First-principles data

Calculations on HoPt4 (space group Cmmm) with DFT-r2SCAN yield a density of 18.84 g/cm³, an energy above competing phases of 10 meV/atom and a states at Fermi level of 0.65 per eV per atom.
In experiments on Ta (Im-3m), the density is 16600 kg/m³ (at STP) and the cohesive energy is 782 kJ/mol, or 8.105 eV per atom (atomisation enthalpy). Calculations on Ta (space group Im-3m) (no spin) with DFT-r2SCAN yield a density of 16.65 g/cm³, a cohesive energy of 7.96 eV/atom and a states at Fermi level of 1.226 per eV per atom.
Measurements on BiMnO3 (perovskite) find a density of 8.43 g/cm³ (from unit-cell volume). Calculations on orthorhombic BiMnO3 with DFT-r2SCAN yield a density of 8.73 g/cm³, a cohesive energy of 4.47 eV/atom and a states at Fermi level of 0.14 per eV per atom.
Calculations on TaCuAl (space group Amm2) with DFT-r2SCAN yield a density of 10.47 g/cm³, an energy above competing phases of 36 meV/atom, a cohesive energy of 5.44 eV/atom and a states at Fermi level of 0.40 per eV per atom.
With DFT-r2SCAN, we obtain for Mg5Ta3N8 (space group R-3m) a density of 7.78 g/cm³, an energy above competing phases of 36 meV/atom, a cohesive energy of 5.72 eV/atom and a states at Fermi level of 0.16 per eV per atom.
Calculations on WMoB (space group Fmmm) with DFT-PBEsol yield a density of 13.35 g/cm³, an energy above competing phases of 43 meV/atom and a states at Fermi level of 0.66 per eV per atom.
Calculations on Y3Pd2Au3 (space group P-62m) with r2SCAN+rVV10 yield a density of 10.62 g/cm³, an energy above competing phases of 24 meV/atom, a cohesive energy of 5.07 eV/atom and a states at Fermi level of 0.62 per eV per atom.
When BeP2 (phase not stated) is measured, the density is 2.49 g/cm³. Calculations on BeP2 (space group C2/c) with r2SCAN+rVV10 yield a density of 2.50 g/cm³, an energy above competing phases of -218 meV/atom and a cohesive energy of 4.06 eV/atom.
With DFT-r2SCAN, we obtain for Ti2CN (space group R-3m) a density of 5.16 g/cm³, an energy above competing phases of 8 meV/atom, a cohesive energy of 6.93 eV/atom and a states at Fermi level of 0.33 per eV per atom.
With r2SCAN+rVV10, we obtain for Al2BiAs (space group P-4m2) a density of 5.21 g/cm³, an energy above competing phases of 77 meV/atom and a cohesive energy of 3.50 eV/atom.
With DFT-r2SCAN, we obtain for MnCo5Ga4 (space group P4/mmm) a density of 8.92 g/cm³, an energy above competing phases of 13 meV/atom, a cohesive energy of 4.02 eV/atom and a states at Fermi level of 0.35 per eV per atom.
Calculations on TiPt2 (space group I4/mmm) with DFT-r2SCAN yield a density of 15.57 g/cm³, an energy above competing phases of 85 meV/atom, a cohesive energy of 6.23 eV/atom and a states at Fermi level of 0.63 per eV per atom.
In the lab, Li3BN2 (α, tetragonal, P42212) shows a density of 1.75 g/cm³ (experimental density). Calculations on Li3BN2 (space group P42/mnm) with optB86b-vdW yield a density of 1.77 g/cm³ and an energy above competing phases of -184 meV/atom.
With DFT-r2SCAN, we obtain for Sr3CdO4 (space group Cmmm) a density of 5.69 g/cm³, an energy above competing phases of 30 meV/atom and a cohesive energy of 4.75 eV/atom.
With DFT-r2SCAN, we obtain for Ti5Sn2 (space group C2/m) a density of 6.20 g/cm³, an energy above competing phases of 32 meV/atom, a cohesive energy of 4.61 eV/atom and a states at Fermi level of 0.73 per eV per atom.
Calculations on ZrPd2 (space group Immm) with r2SCAN+rVV10 yield a density of 9.93 g/cm³, an energy above competing phases of 16 meV/atom, a cohesive energy of 5.74 eV/atom and a states at Fermi level of 0.54 per eV per atom.